When a Ga atom (bonded to 4 O; 3.22 Å from the defect) at an O vacancy holding one H (charge -1; as H on metal; the missing O was bonded to 1 Ga and 2 Zn; nearest metals Ga at 1.7 Å, Zn at 1.9 Å, Zn at 2.1 Å, Ga at 3.2 Å and Ga at 3.6 Å) in amorphous form of InGaZnO4 is calculated with LAK on r2SCAN geometries (remark: such values missed their lab check; a learned potential made the glass; it may ionize in a larger cell; metals trap two of the electrons, and in HSE06 such forms are almost never as stable as charge +1), the C_Q(⁷¹Ga) is -28.3 MHz.
When the ligand transfer F* + GaCl3 → Cl* + GaFCl2, which hands Cl to a top Hf atom (originally bonded to 5 F and 3 O) on F-covered monoclinic HfO2(-111), 18.3 F atoms/nm² (simulation cell with a 1.31 nm² cross-section parallel to the surface) is calculated with rev-vdW-DF2//r2SCAN+rVV10 (remark: not checked against measurements; other bonds change too; the starting site has a lower form; the surface is metastable, as it has a lower form), the net reaction energy including product desorption, relative to the separated reactants is 0.75 eV, the reaction energy to the adsorbed products, referenced to the separated reactants, excluding desorption is -0.18 eV and the E_des of the gaseous product is 0.93 eV.
We ran PBEsol (partly with r2SCAN force constants) + T-matrix and Boltzmann transport on the Ga_{Al} defect in alpha-Al2O3 (R-3c) (orientationally averaged, 1×10²⁰ cm⁻³ defects in the -2 charge state, Ga displaced from the lattice site on relaxation, without phonon–carrier scattering) (remark: the same calculation in r2SCAN missed its lab check on dopants that give free carriers; the defect's scattering is probably a little low; may not be converged in the phonon mesh) and found that its lattice thermal conductivity κ_L at room temperature including only the force-constant perturbation of the defect is 27.5 W/m·K.
When the gas-phase reaction LuI3⁻ → LuI2⁻ + I is calculated with ωB97M-V//ωB97X-D3(BJ) (remark: not checked against measurements), the energy of dissociation at 0 K is 3.39 eV.